At the r²SCAN+rVV10 level, Sr(ClO4)2·4H2O (P-1) shows a Pugh's ratio B/G of 2.82, a compressional wave velocity of 3.94 km s⁻¹, a transverse speed of sound of 1.93 km s⁻¹, a mean sound velocity v$_{m}$ of 2.17 km s⁻¹, a Debye temperature θ$_{D}$ of 296 K and an amorphous limit of the lattice thermal conductivity of 0.91 W/m-K.

At the r2SCAN level, orthorhombic In$_{9}$GaSn$_{2}$ (Pmmm, No. 47) (remark: metallic, and in good metals electrons carry most of the heat) shows a Pugh's ratio B/G of 7.63, a compressional wave velocity of 2.68 km s⁻¹, a transverse speed of sound of 0.90 km s⁻¹, a mean sound velocity v$_{m}$ of 1.02 km s⁻¹, a Debye temperature θ$_{D}$ of 103 K and an amorphous limit of the lattice thermal conductivity of 0.28 W/m-K.

According to r²SCAN+rVV10, orthorhombic TaNiTe$_{5}$ (Cmcm, No. 63) (remark: metallic, and in good metals electrons carry most of the heat) has a Pugh's ratio B/G of 1.95, a compressional wave velocity of 2.84 km s⁻¹, a transverse speed of sound of 1.57 km s⁻¹, a mean sound velocity v$_{m}$ of 1.75 km s⁻¹, a Debye temperature θ$_{D}$ of 174 K and an amorphous limit of the lattice thermal conductivity of 0.37 W/m-K.

At the r²SCAN+rVV10 level, monoclinic AgGaTeS (Cc, No. 9) shows a Pugh's ratio B/G of 3.22, a compressional wave velocity of 3.86 km s⁻¹, a transverse speed of sound of 1.81 km s⁻¹, a mean sound velocity v$_{m}$ of 2.04 km s⁻¹, a Debye temperature θ$_{D}$ of 206 K and an amorphous limit of the lattice thermal conductivity of 0.48 W/m-K.